Simulation summary

Task: estimate the r²SCAN result for Bi2Ge2O7 (No. 12) (pressurized to 12 GPa).
Answer: lowest optical phonon at the zone centre (negative if imaginary) 78.86 cm⁻¹, mean electronic relative permittivity 4.844 and long-wavelength refractive index (mean over directions) 2.201

Q: What does PBEsol give for ScY2MgN (No. 123)?
A: The bulk modulus is 82 GPa.

Q: What does vdW-DF2 give for RbKPdBr4 (Pmmm) (at 1.5 GPa)?
A: The theoretical smallest direct gap is 0.831 eV.

Task: estimate the PET-OMAD-S (machine-learned potential) result for AlY3 (No. 221).
Answer: bulk modulus 49 GPa

Task: estimate the r²SCAN+rVV10 result for LuAcS3 (No. 63).
Answer: volume 24.5 Å³/atom

Q: What does SevenNet-l3i5 (machine-learned potential) give for Al2CuNiRu2Ti2 (No. 115) (remark: without LO-TO splitting)?
A: The top optical phonon is 307 cm-1.

Task: estimate the PBEsol result for CaZrTeO6 (P312).
Answer: static permittivity 13.2

Task: estimate the LDA result for Al2Ni2Co4NbTi3 (No. 8) (remark: doubtful: it includes the strain energy of another functional's geometry).
Answer: energy of mixing from Ti2Co2NiAl and Nb2Co2NiAl in the Cmmm structure 18.60 meV/atom

Task: estimate the r²SCAN result for PbAg2GeCl6 (No. 146) (remark: without LO-TO splitting).
Answer: top optical phonon 265 cm-1

Q: What does LDA give for TaSi (No. 109)?
A: The volume is 16.3 Å³/atom.

Q: What does PBEsol give for WSc5YO12 (No. 1)?
A: The static permittivity is 28.5.

Q: What does r²SCAN+rVV10 give for PbGe3Si6 (No. 44)?
A: The density of states within about 0.2 eV of the Fermi level is 0.050 states/eV per atom.

Q: What does LDA give for Sr2CoIrIn4 (Amm2) (remark: doubtful: it includes the strain energy of another functional's geometry)?
A: The energy of formation is -0.33 eV/atom.

Q: What does PBEsol give for ZnPb4S5 (No. 79) (remark: doubtful)?
A: The hole mass (harmonic mean over directions) is 0.428 m_e.

Task: estimate the PBEsol result for TaKAs2 (No. 122) (+1.6% equibiaxial strain in (001)).
Answer: energy relative to the unstrained cell 1.553 meV/atom and mean in-plane stress, positive in tension 0.472 GPa

Q: What does r²SCAN+D3(BJ) give for titanium trisulfide (No. 63)?
A: The energy of formation is -1.24 eV/atom.

Q: What does PBEsol give for KErTe2 (R-3m) (remark: without LO-TO splitting)?
A: The top optical phonon is 132 cm-1.

Q: What does PBEsol give for Ag3Au3H4F2 (Cm)?
A: The hole mass (harmonic mean over directions) is 0.669 m_e.

Task: estimate the PBEsol result for AlTiO3 (No. 148).
Answer: energy of formation -2.98 eV/atom

Task: estimate the MS-PBEl result for Zr2N (No. 141).
Answer: volume 16.4 Å³/atom

Q: What does PBEsol give for zirconium monosilicide (No. 225)?
A: The density of states within about 0.2 eV of the Fermi level is 0.248 states/eV per atom, the mean Fermi velocity is 4.500 10⁵ m/s, the shear modulus (Hill average) is 48.04 GPa, the Young's modulus (Hill average) is 127.3 GPa, the energy relative to the Cmcm structure is 280.2 meV/atom and the Poisson's ratio (Hill average) is 0.325.

Q: What does r²SCAN+D3(BJ) give for AlAg2Pd2 (No. 139)?
A: The density of states within about 0.2 eV of the Fermi level is 0.245 states/eV per atom.

Task: estimate the PBEsol result for chalcopyrite magnesium silicon arsenide (No. 122).
Answer: energy of formation -0.29 eV/atom

Task: estimate the MS0 result for BeMg3O4 (No. 8).
Answer: energy of formation -2.76 eV/atom

Task: estimate the r²SCAN result for cobalt digermanide (No. 225).
Answer: volume 14.6 Å³/atom

Q: What does PBEsol give for GaMgCaSr (No. 216) (remark: without LO-TO splitting)?
A: The top optical phonon is 192 cm-1.

Q: What does LDA give for potassium hexafluoroosmate(V) (No. 166)?
A: The hole mass (harmonic mean over directions) is 5.490 m_e and the largest spin moment on one atom is 2.017 μB.

Task: estimate the PET-OMat-S (machine-learned potential) result for Mg3CaSb2N6 (No. 1).
Answer: shear modulus (Hill average) 51.04 GPa, Young's modulus (Hill average) 131.7 GPa, Poisson's ratio (Hill average) 0.290, longitudinal speed of sound in a polycrystal 6.464 km/s, transverse speed of sound in a polycrystal 3.517 km/s and elastic Debye temperature 476.0 K

Task: estimate the r²SCAN+D3(BJ) result for ZrTeSeCl2 (Cm).
Answer: volume 26.9 Å³/atom

Q: What does r²SCAN+D3(BJ) give for SnPtS3Te (P3m1)?
A: The theoretical smallest direct gap is 1.210 eV.

Task: estimate the r²SCAN result for LiNi7 (Fm-3m).
Answer: volume 10.4 Å³/atom

Task: estimate the PET-MAD-S 1.6 (machine-learned potential) result for Ag2CuZn (P4mm).
Answer: energy of formation 0.00 eV/atom